With r2SCAN+rVV10, we obtain for Nb3SI4Cl3 (P3m1) an enthalpy of formation of -1.15 eV per atom.

With r2SCAN+U, we obtain for La4Ti5Si4O22 (C2/m) an enthalpy of formation of -3.46 eV per atom.

Calculations on Y4N3 (R-3m) with r2SCAN+rVV10 yield an enthalpy of formation of -1.72 eV per atom.

With r2SCAN0, we obtain for TlMg8Sc15O32 (R-3m) (no spin) an enthalpy of formation of -3.48 eV per atom.

With r²SCAN, we obtain for MnPdAs (F-43m) an enthalpy of formation of -0.40 eV per atom.

Calculations on double perovskite Sr2NiUO6 with r2SCAN+U yield an enthalpy of formation of -3.02 eV per atom.

Calculations on Li3Hg3Sn (R3m) with r2SCAN+rVV10 yield an enthalpy of formation of -0.31 eV per atom.

Calculations on ordered Ba0.75Sr0.25La2F8 (P1) with PBE0 yield an enthalpy of formation of -4.29 eV per atom.

With r2SCAN+rVV10, we obtain for Dy3Co3Zn (Cmcm) an enthalpy of formation of -0.20 eV per atom.

With r²SCAN, we obtain for VCo4Be3 (Im-3m) an enthalpy of formation of -0.19 eV per atom.

With r²SCAN, we obtain for LiMg6In8RuF40 (P-1) an enthalpy of formation of -3.05 eV per atom.

With optB86b-vdW, we obtain for CdGeP2 chalcopyrite an enthalpy of formation of -0.09 eV per atom. In experiments on it, the formation enthalpy is -97.2 kJ/mol.

With r2SCAN+rVV10, we obtain for Tl2BaO2 (R-3m) an enthalpy of formation of -1.55 eV per atom.

With r2SCAN+rVV10, we obtain for BaIrZn3 (Imma) an enthalpy of formation of -0.37 eV per atom.

Calculations on Ca2Pt7InP3 (I-4m2) with r²SCAN yield an enthalpy of formation of -0.95 eV per atom.

With r²SCAN, we obtain for Sc2In (P63/mmc) an enthalpy of formation of -0.48 eV per atom.